DFT results

InP (space group F-43m), ordered alloy with Al on 1 of 8 In sites, neutral In7AlP8 cell of symmetry F-43m, in shear on (111) along [11-2], other stresses relaxed by r2SCAN → length of the most stretched In–P bond at 38.5% shear strain 2.703 angstrom, length of the most stretched In–P bond at 42% shear strain 2.723 angstrom, length of the most stretched In–P bond at 45.5% shear strain 2.744 angstrom